First-principles data

RuSi (ruthenium monosilicide) (Pm-3m), in shear on (112) along [-1-11], other stresses relaxed by r2SCAN (remark: this method missed its lab check; in r2SCAN an instability sets in before the peak) → ideal shear strength (first peak of the true stress) 19.1 GPa, ratio of the ideal strength to the shear modulus 0.149
RuO2 (P42/mnm), rutile-type structure, in shear on (010) along [001], other stresses relaxed by RPBE (remark: the same calculation in r2SCAN missed its lab check; in r2SCAN an instability sets in before the peak; the crystal gives way abruptly) → ideal shear strength (first peak of the true stress) 23.3 GPa
GaN (gallium nitride) (P63mc), ordered alloy with Sc substituting for 1 of 4 Ga atoms, wurtzite structure, neutral Ga3ScN4 cell of symmetry P3m1, Sc fills whole (0001) planes, in shear on (10-10) along [-12-10], other stresses relaxed by RPBE (remark: not checked against measurements; a metastable form, as the cell has a lower one with no load; earlier instabilities weren't tested) → ideal shear strength (first peak of the true stress) 12.7 GPa, engineering shear strain at the peak stress 24.5 %, change in the ideal shear strength from the pure host's -31.4 %
TiAl (P4/mmm), L10 structure, in shear on (001) along [100], other stresses relaxed by PBEsol (remark: the same calculation in r2SCAN missed its lab check; in r2SCAN an instability sets in before the peak) → ideal shear strength (first peak of the true stress) 16.4 GPa
Ge (Fd-3m), ordered alloy with As on 1 of 16 Ge sites, neutral Ge15As cell of symmetry F-43m, in shear on (111) along [11-2], other stresses relaxed by PBEsol (remark: not checked against measurements; earlier instabilities weren't tested) → ideal shear strength (first peak of the true stress) 3.96 GPa, engineering shear strain at the peak stress 28 %, change in the ideal shear strength from the pure host's -16.4 %